ScNiAs (F-43m) by r2SCAN -> electron polaron effective mass 0.96 m_0
rhombohedral lanthanum oxyfluoride (R-3m), antisite O on the F sublattice (O_{F}), at the defect's most favorable μ limit by r2SCAN with HSE06 band edges -> defect formation energy ΔH_D,q (q = 0, E_F = E_V) 0.94 eV, defect formation energy ΔH_D,q (q = -1, E_F = E_V) 2.17 eV